We ran HSE06 on r2SCAN geometries on 4H-SiC:Te (P63mc, [Te] = 3.0×10²¹ cm⁻³, 6.25% of Si sites) (neutral dopant in a periodic supercell, quasi-cubic site with 4 C neighbors, undoped r2SCAN lattice parameters, C_s site symmetry, without SOC) (remark: not checked against measurements; its carriers are neither clearly free nor bound; the conduction band edge is ill-defined) and found that its ΔE of the fourth-lowest split CBM level relative to the undoped CBM is 0.041 eV and its percentage spectral weight of the fourth-lowest split CBM level is 20 %.